LDA gives ordered VW0.5Mo0.5 in Fm-3m, cubic (external pressure of 6 GPa) (remark: without LO-TO splitting) a highest Γ-point phonon frequency of 309 cm^-1.

vdW-DF2 predicts that NiAgCu2 in P4mm, tetragonal (remark: doubtful: it relaxed to a cell whose proportions differ from the given one's by over 8%) has a DOS near EF (about ±0.2 eV) of 0.469 states/eV per atom and an average band velocity magnitude at EF of 5.150 10⁵ m/s.

GGA-PBEsol gives BaZrS3 in Pm-3m a wavenumber of the lowest-lying optical phonon at the Brillouin zone centre (negative if imaginary) of -49.94 cm^-1 and an optical birefringence (extraordinary minus ordinary) of 0.000.

SevenNet-0 (machine-learned potential) predicts that TiSiC2 in Pmc21, orthorhombic (remark: without LO-TO splitting) has a highest Γ-point phonon frequency of 749 cm^-1.